Computed values

HSE06 hybrid DFT gives monoclinic Hg3In2Se6 (space group C2) a net spin moment of 0.00 μ_B/atom.